DFT results

formula, space group, method, result
LiUSn2S5, Cmc21, r²SCAN+rVV10, U-projected spin moment magnitude from a calculation with spin-orbit coupling 1.09 μB
AmO₉S₂, P-1, r²SCAN, Am-projected spin moment magnitude from a calculation with spin-orbit coupling 2.37 μB; spin contribution to the total magnetic moment with SOC 2.85 μB per formula unit